DFT results

Calculations on a P-for-Se substitution (P$_\text{Se}$) in a sheet of ordered AlSe$_{0.5}$S$_{0.5}$ (substituted fraction x = 1/9) with hybrid DFT (HSE06) yield an ionization potential of 6.20 eV.